| Formula | Case | Theory | Remark | Si 2p initial-state CLS vs. defect-free bulk [eV] |
|---|---|---|---|---|
| diamond cubic silicon | sulfur–tin defect pair (S_Si–Sn_Si), charge +2, atom: Si with 3 Si at 2.35 to 2.37 Å and 1 S at 2.39 Å, 2.4 Å from the defect | r²SCAN ΔSCF | such values missed their lab check; one k-point can split like atoms by about 0.3 eV; the frozen core may make Si's shifts 10 to 20% too large | 1.58 |